Computed values

| formula | system | method | remark | result |
|---|---|---|---|---|
| gas-phase reaction Zr(MeCp)2Me(OMe) + HF → Zr(MeCp)2MeF + MeOH | - | r2SCAN-D4//PBE0-D3(BJ) | not checked against measurements | ΔH_298K for the reaction -52.8 kJ mol⁻¹ |
| gas-phase reaction Ir(EtCp)(CO)2 + H2 → IrH(CO)2 + EtCpH | - | ωB97M(2)//PBE0-D3(BJ) | not checked against measurements | ΔH_298K for the reaction 239.7 kJ mol⁻¹ |
| homogeneous gas-phase silylation step SiHCl$_3$ + SiH$_4$ → SiH$_3$SiCl$_3$ + H$_2$ | - | CCSD(T)//ωB97X-D3(BJ) | not checked against measurements | 298 K reaction enthalpy 13.4 kJ mol⁻¹ |
| gas-phase reaction ScMe3 + H2O → ScMe2(OH) + CH4 | - | ωB97M(2)//PBE0-D3(BJ) | not checked against measurements | ΔH_298K for the reaction -205.2 kJ mol⁻¹ |
| gas-phase reaction Mo(MeCp)(CO)(NO) + Si(OH)2(OSiH3)2 → MoH(OSi(OH)(OSiH3)2)(MeCp)(CO)(NO) | second reactant: a molecular model of a geminal silanol; surface modeled: silica | PW6B95-D3(BJ)//ωB97X-D3(BJ) | not checked against measurements | 298 K reaction enthalpy -125.3 kJ mol⁻¹ |
| gas-phase reaction CH3CH(CH3)NH2 → CH3CHNH2 + CH3 | - | r2SCAN-D4//PBE0-D3(BJ) | - | ΔH_298K of reaction 307.8 kJ mol⁻¹ |
| gas-phase reaction Mg(NMe2)2 + H2O → Mg(NMe2)(OH) + HNMe2 | - | ωB97M-V//PBE0-D3(BJ) | not checked against measurements | ΔH_298K for the reaction -70.1 kJ mol⁻¹; reaction free energy at 298 K and 1 bar -82 kJ mol⁻¹; reaction free energy at 500 K and 1 bar -91 kJ mol⁻¹; reaction free energy at 700 K and 1 bar -101 kJ mol⁻¹ |
| gas-phase reaction IrCp(C2H4)2 + NH3 → Ir(NH2)(C2H4)2 + CpH | - | PBE0-D3(BJ) | not checked against measurements | ΔH_298K for the reaction 217.7 kJ mol⁻¹; reaction entropy at 298 K and 1 bar 38 J/(mol K) |
| gas-phase reaction SiH3(NHtBu) → SiH2 + tBuNH2 | - | r2SCAN-D4//PBE0-D3(BJ) | not checked against measurements | ΔH_298K for the reaction 288.4 kJ mol⁻¹ |
| homogeneous gas-phase silylation step Ti(CH$_3$)Cl$_3$ + SiH$_4$ → Ti(SiH$_3$)(CH$_3$)Cl$_2$ + HCl | - | r2SCAN-D4//ωB97X-D3(BJ) | not checked against measurements | 298 K reaction enthalpy 194.2 kJ mol⁻¹ |
| bimolecular gas-phase abstraction step H + Ti(CH$_3$)Cl$_3$ → Ti(CH$_3$)Cl$_2$ + HCl | - | PW6B95-D3(BJ)//ωB97X-D3(BJ) | the same calculation in ωB97M-V missed its lab check on transition metals' reaction enthalpies | 298 K reaction enthalpy -28.9 kJ mol⁻¹ |
| the gas-phase ligand exchange AlH(CH3)2 + BH3 → AlH2(CH3) + BH2CH3 | - | PW6B95-D3(BJ)//ωB97X-D3(BJ) | not checked against measurements | 298 K reaction enthalpy -13.2 kJ mol⁻¹ |